- Cr at the Rh(111)/α-Al2O3(0001) coincidence interface with Al-terminated α-Al2O3, most favorable segregation site, 1 solute per 0.75 nm², supercell with 3:1 surface cells, rotation angle 30°, in-plane strains in Al2O3 of -2.2% and -2.2%: DFT-r2SCAN (remark: an idealized interface, with no sites tried inside the Al2O3; the host has moments that may be an artifact) r_min(Cr–Rh) measured from the solute 2.60 Å, Bader partial charge of the Cr impurity atom 1.05 e, Hirshfeld-projected local moment on the Cr impurity atom 2.37 Bohr magnetons, V_Voronoi of the Cr solute 13.2 Å³